Simulation summary

cubic Cd3MgSe4 (P-43m), gap: HSE06, wavelength: 589, thickness: 500; r2SCAN+rVV10 with independent particles and HSE06's gap, at long wavelengths; independent-particle refractive index in the long-wavelength limit 2.37; long-wavelength birefringence in the independent-particle approximation 0.000
triclinic Mo3Zn2Ag2O12 (P1), gap: HSE06, wavelength: 589, thickness: 500; r2SCAN+U with independent particles and HSE06's gap, at long wavelengths; independent-particle refractive index in the long-wavelength limit 2.08; long-wavelength birefringence in the independent-particle approximation 0.033
rhombohedral MgFe2Ti2SnP6O24 (R3), gap: HSE06, wavelength: 589, thickness: 500; r2SCAN+U with independent particles and HSE06's gap, at long wavelengths; independent-particle refractive index in the long-wavelength limit 1.86; long-wavelength birefringence in the independent-particle approximation 0.050